DFT results

Within r2SCAN + spin-orbit coupling, p-type carriers in ordered BaZr0.25Ti0.75O3 (I4mm, tetragonal) is found to have a Seebeck coefficient α for a doping density of 1e+18/cm³ at 600 K of 731 μV K⁻¹, a Seebeck coefficient α for a doping density of 1e+19/cm³ at 600 K of 532 μV K⁻¹, a Seebeck coefficient α for a doping density of 1e+20/cm³ at 600 K of 336 μV K⁻¹ and a Seebeck coefficient α for a doping density of 1e+21/cm³ at 600 K of 154 μV K⁻¹.
P-type carriers in monoclinic strontium chromate was studied in HSE06 + spin-orbit coupling (remark: The holes are so heavy that they may hop rather than move in bands, which the calculation assumes), where its Seebeck coefficient α for a doping density of 1e+18/cm³ at 600 K equals 793 μV K⁻¹, its Seebeck coefficient α for a doping density of 1e+19/cm³ at 600 K equals 595 μV K⁻¹, its Seebeck coefficient α for a doping density of 1e+20/cm³ at 600 K equals 397 μV K⁻¹ and its Seebeck coefficient α for a doping density of 1e+21/cm³ at 600 K equals 203 μV K⁻¹.
Within r2SCAN + spin-orbit coupling, electrons in Sr2InTaO6 (I4/m) is found to have a Seebeck coefficient α for a doping density of 1e+18/cm³ at 600 K of -635 μV K⁻¹, a Seebeck coefficient α for a doping density of 1e+19/cm³ at 600 K of -437 μV K⁻¹, a Seebeck coefficient α for a doping density of 1e+20/cm³ at 600 K of -250 μV K⁻¹ and a Seebeck coefficient α for a doping density of 1e+21/cm³ at 600 K of -114 μV K⁻¹.
P-type carriers in Ge3Te2Se (P3m1, trigonal) was studied in r2SCAN + spin-orbit coupling (remark: The undoped crystal's own electrons and holes change the coefficient by 10 μV/K or more up to 10¹⁸ per cm³ at 600 K and up to 10¹⁹ at 900 K, and the second set's often at heavier doping and lower temperature too. Those values, of which some even have their sign reversed, hang on the gap, and on giving electrons and holes the same relaxation time. r2SCAN usually makes a gap too narrow. HSE06 gives these bands a gap of 0.57 eV), where its Seebeck coefficient α for a doping density of 1e+18/cm³ at 600 K equals 204 μV K⁻¹, its Seebeck coefficient α for a doping density of 1e+19/cm³ at 600 K equals 350 μV K⁻¹, its Seebeck coefficient α for a doping density of 1e+20/cm³ at 600 K equals 182 μV K⁻¹ and its Seebeck coefficient α for a doping density of 1e+21/cm³ at 600 K equals 73 μV K⁻¹.
Electrons in BeCN2 (I-42d) was studied in HSE06 + spin-orbit coupling, where its Seebeck coefficient α for a doping density of 1e+18/cm³ at 600 K equals -642 μV K⁻¹, its Seebeck coefficient α for a doping density of 1e+19/cm³ at 600 K equals -444 μV K⁻¹, its Seebeck coefficient α for a doping density of 1e+20/cm³ at 600 K equals -252 μV K⁻¹ and its Seebeck coefficient α for a doping density of 1e+21/cm³ at 600 K equals -106 μV K⁻¹.
Within r2SCAN + spin-orbit coupling, p-type carriers in SrMgGe2O6 (C2/c, monoclinic) (remark: The holes are so heavy that they may hop rather than move in bands, which the calculation assumes) is found to have a Seebeck coefficient α for a doping density of 1e+18/cm³ at 600 K of 823 μV K⁻¹, a Seebeck coefficient α for a doping density of 1e+19/cm³ at 600 K of 625 μV K⁻¹, a Seebeck coefficient α for a doping density of 1e+20/cm³ at 600 K of 426 μV K⁻¹ and a Seebeck coefficient α for a doping density of 1e+21/cm³ at 600 K of 227 μV K⁻¹.
P-type carriers in thortveitite-type indium disilicate was studied in r2SCAN + spin-orbit coupling (remark: The holes are so heavy that they may hop rather than move in bands, which the calculation assumes), where its Seebeck coefficient α for a doping density of 1e+18/cm³ at 600 K equals 872 μV K⁻¹, its Seebeck coefficient α for a doping density of 1e+19/cm³ at 600 K equals 673 μV K⁻¹, its Seebeck coefficient α for a doping density of 1e+20/cm³ at 600 K equals 475 μV K⁻¹ and its Seebeck coefficient α for a doping density of 1e+21/cm³ at 600 K equals 276 μV K⁻¹.
Within HSE06 + spin-orbit coupling, p-type carriers in Rb2Pt3S4 (Fmmm, orthorhombic) is found to have a Seebeck coefficient α for a doping density of 1e+18/cm³ at 600 K of 624 μV K⁻¹, a Seebeck coefficient α for a doping density of 1e+19/cm³ at 600 K of 426 μV K⁻¹, a Seebeck coefficient α for a doping density of 1e+20/cm³ at 600 K of 240 μV K⁻¹ and a Seebeck coefficient α for a doping density of 1e+21/cm³ at 600 K of 101 μV K⁻¹.
Within HSE06 + spin-orbit coupling, conduction electrons in orthorhombic germanium disulfide (Fdd2, orthorhombic) is found to have a Seebeck coefficient α for a doping density of 1e+18/cm³ at 600 K of -697 μV K⁻¹, a Seebeck coefficient α for a doping density of 1e+19/cm³ at 600 K of -499 μV K⁻¹, a Seebeck coefficient α for a doping density of 1e+20/cm³ at 600 K of -302 μV K⁻¹ and a Seebeck coefficient α for a doping density of 1e+21/cm³ at 600 K of -123 μV K⁻¹.
Within HSE06 + spin-orbit coupling, electrons in Hg2OCl (C2/c) is found to have a Seebeck coefficient α for a doping density of 1e+18/cm³ at 600 K of -687 μV K⁻¹, a Seebeck coefficient α for a doping density of 1e+19/cm³ at 600 K of -488 μV K⁻¹, a Seebeck coefficient α for a doping density of 1e+20/cm³ at 600 K of -291 μV K⁻¹ and a Seebeck coefficient α for a doping density of 1e+21/cm³ at 600 K of -102 μV K⁻¹.
Within r2SCAN + spin-orbit coupling, p-type carriers in SrGaNbO5 (C2/c, monoclinic) is found to have a Seebeck coefficient α for a doping density of 1e+18/cm³ at 600 K of 776 μV K⁻¹, a Seebeck coefficient α for a doping density of 1e+19/cm³ at 600 K of 578 μV K⁻¹, a Seebeck coefficient α for a doping density of 1e+20/cm³ at 600 K of 380 μV K⁻¹ and a Seebeck coefficient α for a doping density of 1e+21/cm³ at 600 K of 186 μV K⁻¹.
Within r2SCAN + spin-orbit coupling, electrons in BaLa2Se4 (I-42d) is found to have a Seebeck coefficient α for a doping density of 1e+18/cm³ at 600 K of -675 μV K⁻¹, a Seebeck coefficient α for a doping density of 1e+19/cm³ at 600 K of -478 μV K⁻¹, a Seebeck coefficient α for a doping density of 1e+20/cm³ at 600 K of -294 μV K⁻¹ and a Seebeck coefficient α for a doping density of 1e+21/cm³ at 600 K of -156 μV K⁻¹.
P-type carriers in B1 scandium antimonide was studied in r2SCAN + spin-orbit coupling (remark: The undoped crystal's own electrons and holes change the coefficient by 10 μV/K or more up to 10²¹ per cm³ at 300 K, up to 10²¹ at 600 K and up to 10²¹ at 900 K, and the second set's often at heavier doping and lower temperature too. Those values, of which some even have their sign reversed, hang on the overlap, and on giving electrons and holes the same relaxation time. r2SCAN can close a real gap. HSE06 gives these bands no gap), where its Seebeck coefficient α for a doping density of 1e+18/cm³ at 600 K equals -10 μV K⁻¹, its Seebeck coefficient α for a doping density of 1e+19/cm³ at 600 K equals -10 μV K⁻¹, its Seebeck coefficient α for a doping density of 1e+20/cm³ at 600 K equals -9 μV K⁻¹ and its Seebeck coefficient α for a doping density of 1e+21/cm³ at 600 K equals -2 μV K⁻¹.
Within r2SCAN + spin-orbit coupling, p-type carriers in diaspore (aluminum oxyhydroxide) is found to have a Seebeck coefficient α for a doping density of 1e+18/cm³ at 600 K of 739 μV K⁻¹, a Seebeck coefficient α for a doping density of 1e+19/cm³ at 600 K of 541 μV K⁻¹, a Seebeck coefficient α for a doping density of 1e+20/cm³ at 600 K of 344 μV K⁻¹ and a Seebeck coefficient α for a doping density of 1e+21/cm³ at 600 K of 163 μV K⁻¹.
Holes in GaAl3N4 (Pm) was studied in HSE06 + spin-orbit coupling, where its Seebeck coefficient α for a doping density of 1e+18/cm³ at 600 K equals 742 μV K⁻¹, its Seebeck coefficient α for a doping density of 1e+19/cm³ at 600 K equals 544 μV K⁻¹, its Seebeck coefficient α for a doping density of 1e+20/cm³ at 600 K equals 348 μV K⁻¹ and its Seebeck coefficient α for a doping density of 1e+21/cm³ at 600 K equals 171 μV K⁻¹.
Within r2SCAN + spin-orbit coupling, p-type carriers in double perovskite Ca2TiSiO6 is found to have a Seebeck coefficient α for a doping density of 1e+18/cm³ at 600 K of 790 μV K⁻¹, a Seebeck coefficient α for a doping density of 1e+19/cm³ at 600 K of 592 μV K⁻¹, a Seebeck coefficient α for a doping density of 1e+20/cm³ at 600 K of 394 μV K⁻¹ and a Seebeck coefficient α for a doping density of 1e+21/cm³ at 600 K of 204 μV K⁻¹.